Calculated properties

| Crystal | Symmetry | System | Functional | Result |
|---|---|---|---|---|
| La3NbO7 | Pnma | Ca on La's site | derived from HSE06, and from the study of a defect (r2SCAN, against HSE06's band edges) | distance of the dopant's acceptor level from the nearer band edge 0.91 eV |
| CsCu2TaTe2S2 | Ama2 | - | r2SCAN+rVV10 | net moment 0.00 μB/atom |